Simulation summary

r2SCAN+rVV10 run on amorphous Al0.58B0.23Si0.19O1.595 (remark: a learned potential made the glass) finished: ρ = 2.653 g/cm^3, Young's modulus (Y) = 95.841 GPa, average cation coordination number = 4.073, mean bond distance = 1.699 Å, formation energy E_f = -2.980 eV/atom
r2SCAN+rVV10 run on amorphous Zr0.5Ti0.36Bi0.14O1.93 (remark: a learned potential made the glass) finished: ρ = 5.55 g/cm^3
r2SCAN+rVV10 run on amorphous Hf0.62Si0.26Y0.12OxNy (N/(N+O) = 0.4) (remark: a learned potential made the glass) finished: ρ = 7.714 g/cm^3, Young's modulus (Y) = 145.862 GPa, average cation coordination number = 5.493, mean bond distance = 2.082 Å, formation energy E_f = -2.707 eV/atom
r2SCAN+rVV10 run on amorphous Si0.5Ca0.23La0.2Al0.07OxNy (N/(N+O) = 0.37) (remark: a learned potential made the glass) finished: ρ = 3.797 g/cm^3, Young's modulus (Y) = 104.111 GPa, average cation coordination number = 5.083, mean bond distance = 2.138 Å, formation energy E_f = -2.550 eV/atom